Pb3CdSe3Te (R3m)
functional: r²SCAN
heat of formation: -0.54 eV atom⁻¹

indium gallium aluminum antimonide InGa2Al3Sb6 (P3m1)
functional: LDA
remark: doubtful: it includes the strain energy of another functional's geometry
heat of formation: -0.10 eV atom⁻¹

intermetallic AgAu5Zn4 (C2/m)
functional: r²SCAN
heat of formation: -0.16 eV atom⁻¹

In2SbGaAlAs5 (Cm)
functional: GGA-PBEsol
heat of formation: -0.11 eV atom⁻¹

lanthanum germanide La3Ge (Pm-3m)
functional: r²SCAN
heat of formation: -0.45 eV atom⁻¹

LiHSe (Ama2)
functional: PET-MAD-S 1.6 (machine-learned potential)
heat of formation: -0.72 eV atom⁻¹

La2AuCu (P4/mmm)
functional: PET-OMat-S (machine-learned potential)
heat of formation: -0.46 eV atom⁻¹

CdSn2ZnO4 (Pm)
functional: GGA-PBEsol
heat of formation: -1.23 eV atom⁻¹

lanthanum scandium sulfide LaScS2 (R3m)
functional: GGA-PBEsol
heat of formation: -2.06 eV atom⁻¹

intermetallic Ti2NiAl9 (P-1)
functional: PET-OMat-S (machine-learned potential)
heat of formation: -0.25 eV atom⁻¹

LaCu2Ga3 (P6/mmm)
functional: BLYP
heat of formation: -0.33 eV atom⁻¹

intermetallic Sc3Ag2 (P-3m1)
functional: PET-OMat-S (machine-learned potential)
heat of formation: -0.06 eV atom⁻¹